Calculated properties

baddeleyite-type HfO₂, (V_O + Hᵢ) complex, on the O site with 3 Hf neighbours at a mean 2.08 Å, net spin 1 μB at charge 0 and 0 μB at charge -1, in a metastable form at charge -1 by HSE06 (remark: one charge is never the lowest (negative U); the host also self-traps holes; such energies were too low in their lab check) => Eem for hole capture at q = -1 (vertical, if radiative) 3.52 eV
4H-SiC, (B_C + Mg_Si) complex, on the hexagonal site of Si and the quasi-cubic site of C, net spin 2 μB at charge +1 and 1 μB at charge 0, in a metastable form at charge +1 by DD-r²SCAN (remark: one charge is never the lowest (negative U); such values missed their lab check) => Eem^vert (e⁻ capture, initial q = +1) 2.76 eV, vertical excitation energy from the defect level to the CBM, initial charge state 0 3.39 eV, Eem for hole capture at q = 0 (vertical, if radiative) 0.11 eV, vertical photoionisation energy for hole release from charge state +1 0.74 eV